First-principles data

According to harmonic transition-state theory on rev-vdW-DF2, decomposition of adsorbed SiH(CH$_{3}$)$_{3}$ to adsorbed SiH(CH$_{3}$)$_{2}$ and adsorbed CH$_{3}$ on Ru(0001) with 9.8 preadsorbed O atoms per nm² (lateral cell area: 1.02 nm²) (remark: this method missed its lab check on clean surfaces' barriers; the barrier may be too high, as the path starts above the reactants' lowest state; the layer rearranges into a higher form than its reference, and a lower one may exist; any barrier to entering the layer is left out; DFT didn't follow the whole path; may be too fast, as any rise to the separated fragments isn't counted) has a decadic logarithm of the reactive sticking coefficient at 300 °C in the absence of blocking by the layer of -7.2.
At the harmonic transition-state theory on rev-vdW-DF2 level, *HCOOH → *COOH + *H on CH$_{2}$CHCH$_{2}$*-precovered Mo(321), 2.7 CH$_{2}$CHCH$_{2}$* nm⁻² (lateral cell area: 1.11 nm²) (remark: this method missed its lab check on clean surfaces' barriers; the barrier may be too high, as the path starts above the reactants' lowest state; any barrier to entering the layer is left out) shows a decadic logarithm of the reactive sticking coefficient at 300 °C in the absence of blocking by the layer of 0.0.
According to harmonic transition-state theory on optB88-vdW//rev-vdW-DF2, the decomposition of Al(CH$_{3}$)$_{2}$Cl* to Al(CH$_{3}$)Cl* + CH$_{3}$* on the (110) face of CoAl terminated by both aluminum and cobalt and carrying 14.3 Al adatoms per square nanometer (lateral cell area: 0.91 nm²) (remark: the same calculation in rev-vdW-DF2 missed its lab check on clean surfaces' barriers; may be too fast, as any rise to the separated fragments isn't counted) has a base-10 logarithm of the reactive sticking coefficient at 300 °C of 0.0.
According to harmonic transition-state theory on rev-vdW-DF2, the reaction NiCp2* → Ni(Cp)* + (Cp)* on Ni/Si-terminated NiSi(111) precovered with 2.6 H per nm² (lateral cell area: 1.54 nm²) (remark: this method missed its lab check on clean surfaces' barriers; any barrier to entering the layer is left out; DFT didn't follow the whole path; may be too fast, as any rise to the separated fragments isn't counted) has a decadic logarithm of the reactive sticking coefficient at 300 °C in the absence of blocking by the layer of -5.2.